Relaxed structures from a DFT study of S on Se's site in MgZn7Se8 (F-43m)

They can include metastable forms and reference structures, such as a clean host or a free molecule. Learned potentials proposed many of the starting structures, and made any amorphous part.

A periodic cell (Mg4SSe31Zn28), relaxed in r2SCAN:
64
Lattice="0 11.4043 0 -11.4043 0 0 0 0 11.4043" pbc="T T T"
Zn -2.839 8.567 0
Mg -11.336 0.07 0.054
Zn -8.602 2.807 0.056
Se -4.274 1.429 1.421
Se -7.17 4.236 1.448
Se -1.407 4.26 1.424
Se -9.976 7.132 1.421
Se -7.146 9.998 1.424
Se -1.433 9.974 1.44
S -9.936 1.473 1.463
Se -4.238 7.168 1.453
Zn -8.603 0.059 2.799
Zn -11.352 2.8 2.803
Zn -5.707 2.852 2.848
Zn -8.554 5.697 2.847
Zn -2.843 5.698 2.844
Zn -5.709 8.561 2.845
Zn -0.004 8.561 2.845
Zn -2.847 11.401 2.845
Se -7.176 1.459 4.223
Se -9.948 4.23 4.224
Se -1.455 7.164 4.236
Se -4.243 9.95 4.237
Se -1.41 1.432 4.253
Se -4.273 4.278 4.267
Se -7.129 7.132 4.268
Se -9.973 9.999 4.252
Mg -5.704 0.011 5.688
Zn 0 0.002 5.695
Zn -8.556 2.851 5.696
Zn -2.845 2.851 5.696
Mg -11.396 5.702 5.688
Zn -5.703 5.703 5.699
Zn -8.554 8.565 5.693
Zn -2.852 8.554 5.697
Se -9.977 1.429 7.124
Se -7.13 4.278 7.124
Se -4.274 7.132 7.124
Se -1.423 9.982 7.122
Se -4.242 1.462 7.16
Se -1.45 4.249 7.153
Se -9.944 7.166 7.157
Se -7.157 9.956 7.152
Zn -2.844 0.003 8.558
Zn -5.712 2.848 8.56
Zn -0.004 2.85 8.554
Zn -8.558 5.698 8.559
Zn -2.851 5.699 8.55
Zn -11.402 8.561 8.557
Zn -5.706 8.555 8.551
Zn -8.556 11.402 8.554
Se -4.244 4.243 9.944
Se -7.162 7.163 9.944
Se -7.147 1.432 9.991
Se -1.44 1.452 9.96
Se -9.974 4.261 9.99
Se -1.424 7.131 9.973
Se -9.955 9.966 9.959
Se -4.274 9.983 9.975
Zn -5.706 0.002 11.402
Zn -2.848 2.849 11.399
Mg -5.704 5.702 11.403
Zn 0 5.7 11.402
Zn -8.557 8.559 11.4

A periodic cell (Mg4SSe31Zn28, charge +2), relaxed in r2SCAN:
64
Lattice="0 11.4043 0 -11.4043 0 0 0 0 11.4043" pbc="T T T"
Zn -11.317 5.685 0.006
Mg -5.808 5.695 0.004
Zn -2.925 8.516 0.023
Mg -0.443 0.081 0.083
Zn -8.41 8.571 0.184
S -9.59 0.799 0.789
Se -4.262 1.449 1.448
Se -7.256 4.168 1.442
Se -1.429 4.288 1.382
Se -9.976 7.165 1.426
Se -4.268 7.087 1.462
Se -6.885 9.92 1.481
Se -1.567 9.871 1.545
Zn -5.735 2.847 2.847
Zn -8.564 5.715 2.819
Zn -8.446 11.253 2.755
Zn -2.877 5.682 2.865
Zn -0.022 8.518 2.887
Zn -2.937 11.382 2.893
Zn -5.601 8.457 2.953
Zn -0.352 3.154 3.164
Se -7.259 1.449 4.161
Se -9.933 4.232 4.227
Se -9.967 9.989 4.21
Se -1.435 1.378 4.298
Se -4.306 4.266 4.267
Se -7.151 7.108 4.287
Se -1.481 7.141 4.264
Se -4.264 9.94 4.324
Mg -5.806 0.01 5.685
Zn -8.566 2.819 5.716
Zn -2.879 2.866 5.697
Mg -11.377 5.713 5.707
Zn -5.714 5.702 5.702
Zn -2.869 8.541 5.729
Zn -8.56 8.586 5.667
Zn -11.317 11.395 5.689
Se -4.272 1.462 7.089
Se -7.152 4.291 7.103
Se -1.476 4.269 7.14
Se -4.305 7.137 7.135
Se -1.418 10.027 7.112
Se -9.98 1.428 7.157
Se -9.921 7.188 7.184
Se -7.23 9.953 7.203
Zn -0.343 8.252 8.265
Zn -2.928 0.02 8.518
Zn -0.022 2.884 8.521
Zn -5.605 2.954 8.457
Zn -2.876 5.718 8.543
Zn -8.401 0.184 8.553
Zn -8.561 5.667 8.586
Zn -5.734 8.552 8.555
Se -6.89 1.487 9.911
Se -1.566 1.543 9.869
Se -4.268 4.322 9.942
Se -4.253 9.946 9.945
Se -9.97 4.218 9.985
Se -1.425 7.103 10.034
Se -7.239 7.215 9.951
Se -9.626 10.569 10.553
Zn -8.445 2.761 11.249
Zn -2.939 2.889 11.384
Zn -5.591 11.398 11.39

A periodic cell (Mg4SSe31Zn28), relaxed in r2SCAN:
64
Lattice="0 11.4043 0 -11.4043 0 0 0 0 11.4043" pbc="T T T"
Zn -8.555 2.848 0
Zn -2.853 8.55 0
Se -4.278 1.425 1.425
Se -1.43 4.276 1.425
Se -9.979 7.126 1.424
Se -7.128 9.975 1.425
Se -9.946 1.457 1.457
Se -7.157 4.246 1.453
Se -4.245 7.159 1.458
Se -1.458 9.946 1.454
Zn -0.002 2.848 2.851
Zn -5.704 2.857 2.858
Zn -8.549 5.698 2.857
Zn -2.854 5.702 2.855
Zn -5.703 8.549 2.856
Zn -0.015 8.546 2.859
Zn -8.556 11.402 2.852
Zn -2.857 11.389 2.859
Se -7.162 1.458 4.242
Se -9.947 4.242 4.243
Se -1.429 1.424 4.274
Se -4.277 4.289 4.288
Se -7.115 7.126 4.289
Se -1.477 7.16 4.26
Se -4.243 9.925 4.26
Se -9.979 9.974 4.275
Mg -5.702 0 5.696
Zn -8.55 2.853 5.703
Zn -2.851 2.85 5.706
Mg 0 5.702 5.697
Zn -8.554 8.552 5.707
Zn -0.013 11.391 5.705
Zn -5.656 5.748 5.75
Zn -2.909 8.495 5.756
Se -9.977 1.422 7.127
Se -7.115 4.29 7.124
S -4.277 7.125 7.126
Se -1.445 9.959 7.126
Se -4.246 1.457 7.16
Se -1.47 4.262 7.157
Se -9.948 7.157 7.159
Se -7.138 9.931 7.156
Zn -2.906 5.743 8.498
Zn -5.657 8.494 8.5
Zn -8.544 11.387 8.55
Zn -5.704 2.851 8.555
Zn -0.009 2.855 8.55
Zn -8.553 5.701 8.554
Zn -0.004 8.548 8.554
Zn -2.856 11.399 8.553
Se -1.463 1.458 9.941
Se -4.242 4.257 9.929
Se -7.146 7.16 9.93
Se -9.947 9.942 9.943
Se -7.126 1.422 9.974
Se -9.979 4.278 9.975
Se -1.446 7.125 9.957
Se -4.278 9.957 9.958
Mg 0 0.001 11.399
Zn -2.856 2.853 11.397
Mg -5.701 5.702 11.399
Zn -0.015 5.703 11.395
Zn -8.549 8.549 11.397
Zn -5.701 11.389 11.395

A periodic cell (Mg4SSe31Zn28, charge +2), relaxed in r2SCAN:
64
Lattice="0 11.4043 0 -11.4043 0 0 0 0 11.4043" pbc="T T T"
Zn -5.726 0.003 0.012
Zn -8.574 2.865 0.017
Zn -8.582 8.546 0.008
Zn -2.861 8.528 0.021
Se -4.261 1.426 1.421
Se -7.152 4.3 1.436
Se -10.012 7.118 1.362
Se -7.154 9.989 1.426
Se -1.475 9.968 1.431
Se -9.944 1.467 1.469
Se -1.477 4.277 1.453
Se -4.237 7.166 1.5
Zn -6.054 2.528 2.533
Zn -11.31 8.661 2.746
Zn -0.028 2.83 2.842
Zn -8.638 5.703 2.816
Zn -2.684 5.879 2.847
Zn -5.724 8.576 2.833
Zn -8.58 0.005 2.87
Zn -2.858 11.366 2.881
Se -9.937 4.204 4.206
Se -7.247 7.197 4.221
Se -1.22 7.23 4.176
Se -7.163 1.437 4.299
Se -1.483 1.455 4.279
Se -4.229 9.879 4.252
Se -10.004 10.038 4.284
Se -3.964 4.863 4.851
Zn -2.743 8.46 5.564
Zn -8.637 2.815 5.712
Mg -11.303 5.703 5.69
Zn -6.168 5.74 5.743
Zn -8.644 8.591 5.709
Mg -5.615 11.4 5.698
Zn -0.097 11.378 5.71
Zn -2.687 2.856 5.879
S -3.954 6.499 6.49
Se -10.009 1.36 7.121
Se -1.508 9.914 7.124
Se -7.162 9.971 7.113
Se -4.234 1.504 7.16
Se -7.242 4.22 7.201
Se -1.215 4.185 7.221
Se -9.948 7.195 7.194
Zn -2.865 0.016 8.527
Zn -2.742 5.564 8.455
Zn -8.58 11.396 8.548
Zn -5.718 2.824 8.583
Zn -8.647 5.703 8.591
Zn -0.032 8.562 8.572
Zn -11.307 2.749 8.659
Zn -6.061 8.876 8.883
Se -4.226 4.257 9.875
Se -1.512 7.124 9.913
Se -9.948 9.934 9.939
Se -7.154 1.422 9.989
Se -1.48 1.437 9.959
Se -10.001 4.281 10.041
Se -7.175 7.113 9.973
Se -4.273 9.99 9.987
Mg -11.39 0.006 11.4
Zn -2.859 2.881 11.368
Mg -5.615 5.705 11.391
Zn -0.098 5.709 11.382

A periodic cell (Mg8SSe63Zn56), relaxed in r2SCAN:
128
Lattice="-11.4043 0 11.4043 0 11.4043 11.4043 -11.4043 11.4043 0" pbc="T T T"
Zn -2.848 -0.001 2.848
Zn -11.407 8.559 2.848
Zn -2.846 5.696 2.852
Zn -5.711 8.561 2.851
Se -4.278 4.272 4.275
Se -7.131 7.125 4.275
Se -9.977 9.994 4.259
Se -12.814 12.831 4.259
Zn -2.844 2.852 5.696
Zn -5.703 5.702 5.703
Zn -14.256 8.554 5.701
Zn -8.554 8.563 5.695
Zn -2.853 8.553 5.701
Zn -11.406 11.404 5.7
Mg -5.707 11.404 5.697
Mg -11.402 17.099 5.697
Se -7.131 4.273 7.127
Se -4.277 7.127 7.128
Se -12.831 9.977 7.128
Se -9.978 12.829 7.126
Se -9.942 7.162 7.159
Se -7.164 9.946 7.163
Se -15.648 12.866 7.16
Se -12.864 15.645 7.163
Zn -8.555 0 8.556
Zn -11.407 2.851 8.556
Zn -5.711 2.851 8.561
Zn -14.255 5.703 8.552
Zn -8.554 5.697 8.561
Zn -2.852 5.703 8.552
Zn -17.108 8.555 8.553
Zn -11.404 8.553 8.554
Zn -5.703 8.554 8.552
Zn -0.003 8.562 8.562
Zn -14.257 11.406 8.554
Zn -8.554 11.406 8.553
Zn -2.843 11.403 8.562
Zn -11.405 14.256 8.553
Zn -5.702 14.255 8.554
Zn -8.555 17.109 8.554
Se -7.16 7.162 9.947
Se -9.943 9.945 9.943
Se -12.862 12.864 9.946
Se -15.645 15.646 9.945
Se -9.976 4.258 9.994
Se -12.831 7.126 9.979
Se -15.681 9.977 9.979
Se -4.279 9.979 9.979
Se -18.55 12.831 9.995
Se -7.129 12.829 9.979
Se -9.979 15.679 9.979
Se -12.83 18.529 9.979
Zn -14.252 2.849 11.402
Zn -11.405 5.699 11.404
Zn -19.96 8.557 11.402
Zn -14.256 8.555 11.405
Zn -8.555 8.554 11.405
Zn -2.842 8.564 11.402
Zn -17.11 11.405 11.403
Mg -11.404 11.402 11.405
Zn -5.704 11.405 11.405
Zn -14.256 14.255 11.405
Zn -8.554 14.257 11.405
Mg -17.11 17.1 11.406
Zn -11.405 17.106 11.405
Mg -5.702 17.104 11.403
Mg -22.748 11.463 11.464
Zn -20.005 14.21 11.458
Se -12.816 4.26 12.832
Se -9.979 7.125 12.83
Se -18.549 9.993 12.831
Se -7.129 9.978 12.831
Se -15.683 12.829 12.831
Se -4.275 12.829 12.83
Se -12.83 15.679 12.83
Se -9.979 18.533 12.83
Se -15.647 7.162 12.865
Se -12.865 9.944 12.865
S -21.341 12.872 12.871
Se -9.944 12.864 12.862
Se -18.582 15.632 12.862
Se -7.164 15.646 12.864
Se -15.642 18.571 12.859
Se -12.848 21.365 12.857
Zn -20.004 11.458 14.209
Zn -22.758 14.21 14.208
Zn -11.405 8.555 14.254
Zn -5.702 8.554 14.254
Zn -14.255 11.406 14.254
Zn -8.554 11.406 14.255
Zn -17.109 14.259 14.256
Zn -11.405 14.256 14.255
Zn -5.705 14.255 14.253
Zn -19.956 17.106 14.255
Zn -14.255 17.109 14.255
Zn -8.555 17.107 14.253
Se -12.86 7.162 15.646
Se -15.644 9.947 15.644
Se -18.578 12.862 15.633
Se -7.161 12.863 15.647
Se -21.35 15.633 15.631
Se -9.943 15.646 15.644
Se -12.862 18.568 15.646
Se -15.644 21.349 15.643
Se -9.978 9.978 15.68
Se -12.83 12.829 15.68
Se -15.679 15.68 15.681
Se -18.532 18.532 15.681
Zn -8.554 8.556 17.107
Zn -11.405 11.405 17.106
Zn -19.957 14.257 17.104
Zn -14.254 14.256 17.107
Zn -8.556 14.254 17.105
Zn -17.107 17.107 17.107
Mg -11.405 17.104 17.106
Mg -17.107 22.805 17.106
Se -12.829 9.978 18.529
Se -9.979 12.829 18.534
Se -18.532 15.68 18.533
Se -15.681 18.532 18.533
Se -15.643 12.861 18.568
Se -12.865 15.645 18.568
Se -21.353 18.57 18.567
Se -18.569 21.348 18.568
Se -15.644 15.646 21.347
Se -18.565 18.568 21.349
Se -12.845 12.856 21.365
Se -21.355 21.366 21.363

A periodic cell (Mg4SSe31Zn28), relaxed in HSE06:
64
Lattice="0 11.4043 0 -11.4043 0 0 0 0 11.4043" pbc="T T T"
Zn -2.839 8.567 0
Mg -11.336 0.07 0.054
Zn -8.602 2.807 0.056
Se -4.274 1.429 1.421
Se -7.17 4.236 1.448
Se -1.407 4.26 1.424
Se -9.976 7.132 1.421
Se -7.146 9.998 1.424
Se -1.433 9.974 1.44
S -9.936 1.473 1.463
Se -4.238 7.168 1.453
Zn -8.603 0.059 2.799
Zn -11.352 2.8 2.803
Zn -5.707 2.852 2.848
Zn -8.554 5.697 2.847
Zn -2.843 5.698 2.844
Zn -5.709 8.561 2.845
Zn -0.004 8.561 2.845
Zn -2.847 11.401 2.845
Se -7.176 1.459 4.223
Se -9.948 4.23 4.224
Se -1.455 7.164 4.236
Se -4.243 9.95 4.237
Se -1.41 1.432 4.253
Se -4.273 4.278 4.267
Se -7.129 7.132 4.268
Se -9.973 9.999 4.252
Mg -5.704 0.011 5.688
Zn 0 0.002 5.695
Zn -8.556 2.851 5.696
Zn -2.845 2.851 5.696
Mg -11.396 5.702 5.688
Zn -5.703 5.703 5.699
Zn -8.554 8.565 5.693
Zn -2.852 8.554 5.697
Se -9.977 1.429 7.124
Se -7.13 4.278 7.124
Se -4.274 7.132 7.124
Se -1.423 9.982 7.122
Se -4.242 1.462 7.16
Se -1.45 4.249 7.153
Se -9.944 7.166 7.157
Se -7.157 9.956 7.152
Zn -2.844 0.003 8.558
Zn -5.712 2.848 8.56
Zn -0.004 2.85 8.554
Zn -8.558 5.698 8.559
Zn -2.851 5.699 8.55
Zn -11.402 8.561 8.557
Zn -5.706 8.555 8.551
Zn -8.556 11.402 8.554
Se -4.244 4.243 9.944
Se -7.162 7.163 9.944
Se -7.147 1.432 9.991
Se -1.44 1.452 9.96
Se -9.974 4.261 9.99
Se -1.424 7.131 9.973
Se -9.955 9.966 9.959
Se -4.274 9.983 9.975
Zn -5.706 0.002 11.402
Zn -2.848 2.849 11.399
Mg -5.704 5.702 11.403
Zn 0 5.7 11.402
Zn -8.557 8.559 11.4

A periodic cell (Mg4SSe31Zn28, charge +2), relaxed in HSE06 with forces of up to 0.13 eV/Å left:
64
Lattice="0 11.4043 0 -11.4043 0 0 0 0 11.4043" pbc="T T T"
Zn -11.32 5.69 0.003
Mg -5.815 5.696 0.005
Zn -2.923 8.515 0.015
Mg -0.444 0.088 0.09
Zn -8.412 8.553 0.186
S -9.585 0.787 0.775
Se -4.264 1.451 1.448
Se -7.246 4.17 1.437
Se -1.431 4.295 1.376
Se -4.272 7.079 1.446
Se -9.98 7.16 1.435
Se -6.904 9.922 1.48
Se -1.567 9.874 1.54
Zn -8.561 5.71 2.818
Zn -8.456 11.254 2.765
Zn -5.732 2.85 2.85
Zn -2.87 5.691 2.86
Zn -5.601 8.459 2.947
Zn -0.027 8.517 2.889
Zn -2.937 11.386 2.894
Zn -0.347 3.143 3.153
Se -7.251 1.443 4.164
Se -9.938 4.237 4.232
Se -9.973 9.984 4.215
Se -1.438 1.371 4.301
Se -4.294 4.265 4.265
Se -7.153 7.109 4.284
Se -1.467 7.13 4.275
Se -4.275 9.955 4.33
Mg -5.813 0.011 5.685
Zn -8.563 2.821 5.71
Zn -2.871 2.86 5.701
Mg -11.369 5.714 5.708
Zn -5.71 5.7 5.701
Zn -2.864 8.546 5.717
Zn -8.561 8.586 5.669
Zn -11.32 11.398 5.694
Se -4.274 1.444 7.082
Se -7.154 4.289 7.107
Se -1.463 4.278 7.128
Se -4.288 7.132 7.135
Se -1.423 10.029 7.103
Se -9.98 1.439 7.155
Se -9.925 7.186 7.181
Se -7.225 9.956 7.203
Zn -0.342 8.262 8.272
Zn -2.923 0.011 8.517
Zn -8.407 0.188 8.546
Zn -5.604 2.949 8.459
Zn -0.028 2.885 8.519
Zn -2.866 5.708 8.549
Zn -5.724 8.549 8.549
Zn -8.565 5.669 8.585
Se -6.904 1.485 9.916
Se -1.567 1.539 9.874
Se -7.23 7.209 9.948
Se -4.257 9.95 9.948
Se -9.975 4.219 9.98
Se -4.279 4.329 9.957
Se -1.429 7.1 10.036
Se -9.608 10.583 10.575
Zn -8.452 2.772 11.251
Zn -2.939 2.893 11.387
Zn -5.599 11.4 11.395

A periodic cell (Mg4SSe31Zn28, charge +2), relaxed in DD-RSH-CAM with forces of up to 0.12 eV/Å left:
64
Lattice="0 11.4043 0 -11.4043 0 0 0 0 11.4043" pbc="T T T"
Zn -11.319 5.69 0.003
Mg -5.818 5.697 0.004
Zn -2.924 8.513 0.017
Mg -0.455 0.088 0.088
Zn -8.414 8.554 0.182
S -9.609 0.782 0.771
Se -7.241 4.176 1.432
Se -1.427 4.289 1.37
Se -4.281 7.07 1.438
Se -9.982 7.164 1.434
Se -4.262 1.452 1.45
Se -6.901 9.922 1.481
Se -1.564 9.879 1.537
Zn -8.561 5.711 2.816
Zn -8.459 11.258 2.764
Zn -5.733 2.852 2.851
Zn -2.866 5.69 2.855
Zn -0.03 8.515 2.89
Zn -2.94 11.384 2.898
Zn -5.599 8.456 2.951
Zn -0.332 3.133 3.143
Se -7.248 1.438 4.171
Se -9.936 4.244 4.239
Se -9.974 9.986 4.211
Se -1.433 1.365 4.297
Se -4.29 4.264 4.265
Se -7.157 7.107 4.285
Se -1.463 7.121 4.284
Se -4.283 9.961 4.34
Mg -5.815 0.012 5.684
Zn -8.563 2.82 5.712
Zn -2.867 2.854 5.7
Mg -11.363 5.715 5.707
Zn -5.709 5.7 5.701
Zn -8.562 8.587 5.667
Zn -2.861 8.551 5.719
Zn -11.319 11.398 5.693
Se -4.283 1.436 7.073
Se -7.158 4.289 7.107
Se -1.458 4.288 7.119
Se -4.285 7.133 7.135
Se -1.418 10.035 7.109
Se -9.983 1.437 7.159
Se -9.924 7.179 7.175
Se -7.219 9.96 7.194
Zn -0.326 8.274 8.285
Zn -2.925 0.013 8.514
Zn -8.409 0.185 8.547
Zn -0.03 2.887 8.517
Zn -5.601 2.952 8.455
Zn -5.725 8.548 8.548
Zn -8.566 5.668 8.586
Zn -2.862 5.71 8.554
Se -6.899 1.486 9.917
Se -1.565 1.537 9.878
Se -4.255 9.947 9.946
Se -9.977 4.214 9.982
Se -4.288 4.339 9.964
Se -1.424 7.103 10.042
Se -7.226 7.201 9.952
Se -9.629 10.587 10.581
Zn -8.455 2.77 11.254
Zn -2.942 2.896 11.386
Zn -5.596 11.399 11.395

A periodic cell (Mg4SSe31Zn28), relaxed in DD-RSH-CAM:
64
Lattice="0 11.4043 0 -11.4043 0 0 0 0 11.4043" pbc="T T T"
Mg -11.335 0.071 0.053
Zn -8.601 2.808 0.054
Se -4.275 1.428 1.421
Se -7.162 4.244 1.441
Se -1.407 4.26 1.424
Se -9.978 7.13 1.421
Se -4.245 7.161 1.445
Se -7.146 9.998 1.424
Se -1.425 9.982 1.432
S -9.943 1.466 1.455
Zn -8.604 0.057 2.799
Zn -11.355 2.8 2.803
Zn -5.705 2.853 2.846
Zn -8.553 5.699 2.846
Zn -2.843 5.695 2.844
Zn -5.711 8.561 2.845
Zn -0.002 8.562 2.844
Zn -2.846 11.403 2.844
Se -7.168 1.452 4.231
Se -9.955 4.237 4.231
Se -1.447 7.157 4.243
Se -4.25 9.957 4.244
Se -1.41 1.431 4.255
Se -4.275 4.278 4.269
Se -7.129 7.131 4.27
Se -9.975 9.999 4.254
Mg -5.703 0.012 5.687
Zn 0 0.001 5.695
Zn -8.556 2.851 5.699
Zn -2.843 2.853 5.694
Mg -11.395 5.703 5.687
Zn -5.703 5.703 5.7
Zn -8.553 8.566 5.691
Zn -2.852 8.554 5.699
Se -9.979 1.428 7.124
Se -7.13 4.278 7.124
Se -1.442 4.257 7.145
Se -4.275 7.131 7.124
Se -9.951 7.159 7.149
Se -7.149 9.964 7.144
Se -1.424 9.982 7.122
Se -4.249 1.454 7.152
Zn -2.85 5.701 8.549
Zn -5.704 8.556 8.55
Zn -8.555 -0.001 8.553
Zn -2.844 0.001 8.559
Zn -5.715 2.848 8.56
Zn -0.002 2.852 8.553
Zn -8.558 5.695 8.559
Zn -0.001 8.56 8.557
Se -7.147 1.43 9.992
Se -1.432 1.445 9.967
Se -9.976 4.261 9.992
Se -4.251 4.251 9.951
Se -1.424 7.13 9.975
Se -7.155 7.156 9.951
Se -9.962 9.974 9.966
Se -4.276 9.983 9.976
Zn -5.707 0.001 11.402
Zn -2.849 2.849 11.402
Mg -5.703 5.703 11.402
Zn 0 5.7 11.402
Zn -8.557 8.559 11.402
Zn -2.838 8.568 11.402
